Computed values

SevenNet-l3i5 (machine-learned potential) run on Ba2 In2 O5 (space group C2/m) finished: lowest optical phonon frequency at Γ (imaginary shown as negative) = 77.32 cm⁻¹
DFT-PBEsol run on Sc2Se3 (space group P21/m) finished: average volume per atom = 23.7 Å^3/atom
DFT-r2SCAN run on rock-salt ScS (space group Fm-3m) finished: bulk modulus B = 107 GPa
DFT-HSE06 run on As2 Nb1 Si2 Ta1 (space group P4mm) finished: DOS within ~0.2 eV of E_F = 0.200 states/eV per atom
DFT-PBEsol run on Na1 Te1 (space group P1̄) finished: calculated E_g = 0.57 eV
PET-OMat-S (machine-learned potential) run on Li1 Sb1 Te2 (space group R3̄m) finished: formation energy per atom = -0.45 eV per atom
WC run on SrMg4Sc (space group F-43m), +2.4% uniaxial strain along [110] finished: DOS within ~0.2 eV of E_F = 0.872 states/eV per atom, strain energy E_s = 2.782 meV atom⁻¹, σ_uniaxial (tensile > 0) = 1.290 GPa
LAK run on ordered Hf₀.₅Zr₀.₅O₂ (space group P4̄2₁m), cell parameters taken from HfTiO₄ finished: calculated E_g = 4.74 eV
PET-OMat-S (machine-learned potential) run on ZnGa2SnN4 (space group Pmm2) finished: bulk modulus B = 141 GPa
DFT-PBEsol run on Ag1 Sn1 Sr1 (space group P6₃/mmc) finished: bulk modulus B = 43 GPa
HSEsol+SOC run on Zn6S3Se2Te (space group P3m1), +1.5% biaxial strain in the (0001) plane (remark: without LO-TO splitting) finished: highest phonon wavenumber at q = 0 (without LO–TO splitting) = 335 cm⁻¹
r2SCAN-L run on Ag1 Ga1 Pd2 (space group I4/mmm) finished: average volume per atom = 15.5 Å^3/atom